Calculated properties

Compound; Space group; Case; Method; Result
Al7 Li1 Sr2; No. 115; -; MACE-MPA-0 (machine-learned potential); lowest ω_opt(Γ) (< 0 if imaginary) 72.78 cm-1
Be1 Cd3 Se6 Zn2; No. 156; -; PET-MAD-S 1.6 (machine-learned potential); lowest ω_opt(Γ) (< 0 if imaginary) 23.24 cm-1
C22 F14; No. 12; 2 GPa; HSE06+D3; lowest ω_opt(Γ) (< 0 if imaginary) 20.78 cm-1
Co2 Cu3 Pd2; No. 44; -; EAM (force field); lowest ω_opt(Γ) (< 0 if imaginary) 49.19 cm-1
Pt1 Ru1; No. 123; under +2.25% shear between [001] and [100]; PET-OMAD-S (machine-learned potential); lowest ω_opt(Γ) (< 0 if imaginary) 157.8 cm-1
Br2 F4 Pb3; No. 164; -; PBEsol; "lowest ω_opt(Γ) (< 0 if imaginary) 24.16 cm-1; direction-averaged optical dielectric constant 3.991; long-wavelength refractive index n_∞ averaged over polarisation directions 1.998; double refraction (n_e − n_o) -0.137"
C₁₀H₁₆N₂O₃Se₄; No. 15; at the lattice parameters of C₁₀H₁₆N₂O₃S₄; r2SCAN+D3(BJ); lowest ω_opt(Γ) (< 0 if imaginary) 17.53 cm-1
Co1 H6 Rb1 Zn1; No. 149; -; PBEsol; "lowest ω_opt(Γ) (< 0 if imaginary) 60.75 cm-1; direction-averaged optical dielectric constant 4.362; long-wavelength refractive index n_∞ averaged over polarisation directions 2.089"
Co2 Hf2 In1 Ir2 Sn1; No. 115; -; PET-OMat-S (machine-learned potential); lowest ω_opt(Γ) (< 0 if imaginary) 81.62 cm-1
Al2 Bi1 Sb1; No. 166; -; HSE06; lowest ω_opt(Γ) (< 0 if imaginary) 59.52 cm-1
U2Nb; P6/mmm; -; PBEsol; lowest ω_opt(Γ) (< 0 if imaginary) 108.6 cm-1
Mg2 Pb1 S4 Sn1; No. 10; -; PET-OMat-S (machine-learned potential); lowest ω_opt(Γ) (< 0 if imaginary) 41.96 cm-1